DFT results

## tetragonal TiAu₂In (space group P4/mmm)
LDA (VWN) results
density of states within about 0.2 eV of the Fermi energy: 0.858 states/eV per atom
mean magnitude of the group velocity on the Fermi surface: 4.118 10⁵ m/s
spin polarization near EF: -3.33 %
maximum spin magnetic moment on a single atom: 0.177 Bohr magnetons

## tetragonal Ta₄ZrFe₅ (space group P4/mmm), at 6 GPa
N12 results
density of states within about 0.2 eV of the Fermi energy: 0.813 states/eV per atom
spin polarization near EF: 68.28 %
maximum spin magnetic moment on a single atom: 0.987 Bohr magnetons

## A15 Nb₃Ir, +2.4% biaxial strain in the (111) plane, other dimensions held
rMS-RPBEl results
density of states within about 0.2 eV of the Fermi energy: 0.640 states/eV per atom
strain energy per atom: 28.11 meV/atom
direction-averaged in-plane stress σip (positive for tension): 11.05 GPa

## orthorhombic WAs (space group Pnma)
mBEEF results
density of states within about 0.2 eV of the Fermi energy: 0.400 states/eV per atom

## orthorhombic YCoIr₄ (space group Cmmm), at 5 GPa
DFT-PBEsol results
density of states within about 0.2 eV of the Fermi energy: 1.298 states/eV per atom

## orthorhombic InAsSTe₂ (space group Imm2)
OFR2 results
remark: doubtful
density of states within about 0.2 eV of the Fermi energy: 0.368 states/eV per atom

## tetragonal VAu₅As (space group P4/mmm)
DFT (LDA) results
remark: not the ground state
density of states within about 0.2 eV of the Fermi energy: 0.888 states/eV per atom
spin polarization near EF: 39.97 %
isotropic shear modulus μ (Hill approximation): 31.98 GPa
Young's modulus (Voigt–Reuss–Hill average): 89.37 GPa
elastic tensor component C11: 176.2 GPa
elastic tensor component C12: 129.3 GPa

## B2 HfIr (space group Pm3̄m)
DFT-PBEsol results
density of states within about 0.2 eV of the Fermi energy: 0.867 states/eV per atom
mean magnitude of the group velocity on the Fermi surface: 6.025 10⁵ m/s

## hexagonal GdCuSi (space group P6₃/mmc)
mBEEF results
density of states within about 0.2 eV of the Fermi energy: 0.339 states/eV per atom
spin polarization near EF: 60.23 %
maximum spin magnetic moment on a single atom: 6.910 Bohr magnetons

## monoclinic Y₂Mn₂Ga₂B (space group C2/m)
r2SCAN+SOC results
density of states within about 0.2 eV of the Fermi energy: 0.577 states/eV per atom

## orthorhombic MnFe₂Si₃ (space group Cmmm), on the lattice of MnFe2Ge3
DFT-PBEsol results
density of states within about 0.2 eV of the Fermi energy: 0.619 states/eV per atom
spin polarization near EF: -53.16 %
isotropic shear modulus μ (Hill approximation): 84.97 GPa
Young's modulus (Voigt–Reuss–Hill average): 207.8 GPa
maximum spin magnetic moment on a single atom: 1.785 Bohr magnetons
polycrystalline Poisson's ratio ν (Hill average): 0.223

## monoclinic Ag₂Te₂Se (space group C2/m), -4.5% biaxial strain in the (001) plane, other dimensions held
DFT-PBEsol results
density of states within about 0.2 eV of the Fermi energy: 0.438 states/eV per atom
direction-averaged in-plane stress σip (positive for tension): -6.972 GPa

## cubic TaFe₃ (space group Pm3̄m)
DFT-r2SCAN results
density of states within about 0.2 eV of the Fermi energy: 0.929 states/eV per atom
mean magnitude of the group velocity on the Fermi surface: 2.198 10⁵ m/s
spin polarization near EF: -95.70 %
maximum spin magnetic moment on a single atom: 2.036 Bohr magnetons

## orthorhombic Fe₅Hg (space group Cmmm)
BEEF-vdW results
density of states within about 0.2 eV of the Fermi energy: 0.671 states/eV per atom
spin polarization near EF: -42.55 %
maximum spin magnetic moment on a single atom: 2.561 Bohr magnetons

## TiAl5TaRe2 (space group Cm), on the lattice of TiAl5TaMn2
optPBE-vdW results
density of states within about 0.2 eV of the Fermi energy: 0.503 states/eV per atom

## Nb2GaCl6 (space group C2/m)
N12 results
density of states within about 0.2 eV of the Fermi energy: 0.147 states/eV per atom

## cubic plutonium antimonide (space group Fm3̄m), +2.25% biaxial strain in the (001) plane
mBEEF results
density of states within about 0.2 eV of the Fermi energy: 3.300 states/eV per atom
mean magnitude of the group velocity on the Fermi surface: 0.804 10⁵ m/s
spin polarization near EF: 95.70 %
maximum spin magnetic moment on a single atom: 5.212 Bohr magnetons
strain energy per atom: 13.24 meV/atom
direction-averaged in-plane stress σip (positive for tension): 2.936 GPa
lab value: unstrained PuSb (Fm-3m): ordered moment = 0.63 μB (for Pu)

## V2Ta2Mo3 (space group C2/m)
DFT-PBEsol results
density of states within about 0.2 eV of the Fermi energy: 0.773 states/eV per atom

## TiMnSb (space group P4/nmm)
LAK results
density of states within about 0.2 eV of the Fermi energy: 0.413 states/eV per atom

## cubic Ni₈N (space group Fm3̄m), +0.5% uniaxial strain along [001]
LAK results
density of states within about 0.2 eV of the Fermi energy: 0.983 states/eV per atom
spin polarization near EF: -72.72 %
maximum spin magnetic moment on a single atom: 0.851 Bohr magnetons

## tetragonal VCu (space group P4/mmm), on the lattice of VNi
HISS results
density of states within about 0.2 eV of the Fermi energy: 0.529 states/eV per atom
mean magnitude of the group velocity on the Fermi surface: 5.522 10⁵ m/s

## trigonal PtAuBi₂ (space group P3̄m1)
MS2 results
density of states within about 0.2 eV of the Fermi energy: 0.450 states/eV per atom
mean magnitude of the group velocity on the Fermi surface: 6.657 10⁵ m/s

## NiAgCu2In2 (space group P3m1)
DFT (LDA) results
density of states within about 0.2 eV of the Fermi energy: 0.303 states/eV per atom

## orthorhombic MgTiHgGa (space group Pmmm)
LDA (VWN) results
density of states within about 0.2 eV of the Fermi energy: 0.474 states/eV per atom
mean magnitude of the group velocity on the Fermi surface: 4.232 10⁵ m/s

## D022 vanadium trialuminide (space group I4/mmm)
DFT-r2SCAN results
density of states within about 0.2 eV of the Fermi energy: 0.217 states/eV per atom
mean magnitude of the group velocity on the Fermi surface: 2.116 10⁵ m/s

## tetragonal Sc₂W (space group I4/mmm), on the lattice of U2W
rMS-RPBEl results
density of states within about 0.2 eV of the Fermi energy: 1.185 states/eV per atom
mean magnitude of the group velocity on the Fermi surface: 2.681 10⁵ m/s

## Zr2NiSbP (space group P63/mmc)
DFT-PBEsol results
density of states within about 0.2 eV of the Fermi energy: 0.597 states/eV per atom

## tetragonal RuNi₃Al₄ (space group P4/mmm)
N12-SX results
density of states within about 0.2 eV of the Fermi energy: 0.240 states/eV per atom

## hexagonal dinickel germanide (space group P6₃/mmc)
rMS-RPBEl results
density of states within about 0.2 eV of the Fermi energy: 0.607 states/eV per atom

## tetragonal Sc₄TiNi₅ (space group P4/mmm)
DFT-r2SCAN results
density of states within about 0.2 eV of the Fermi energy: 0.775 states/eV per atom

## hexagonal SrAgBi (space group P6̄m2)
DFT-r2SCAN results
density of states within about 0.2 eV of the Fermi energy: 0.159 states/eV per atom
mean magnitude of the group velocity on the Fermi surface: 3.872 10⁵ m/s
isotropic shear modulus μ (Hill approximation): 20.29 GPa
Young's modulus (Voigt–Reuss–Hill average): 52.23 GPa
elastic tensor component C11: 94.12 GPa
elastic tensor component C12: 44.93 GPa

## trigonal SrCaAu₂Ga₂ (space group P3̄m1), -2% uniaxial strain along [0001]
OFR2 results
remark: doubtful: the k-mesh, or the interpolation on it, may be too coarse
density of states within about 0.2 eV of the Fermi energy: 0.541 states/eV per atom